DFT results

interstitial Cs in amorphous La2O3, charge +1, mean over cells' lowest sites by r2SCAN meta-GGA (remark: this method missed its lab check; a learned potential made the glass) -> distance between Cs and the closest atom 2.79 angstrom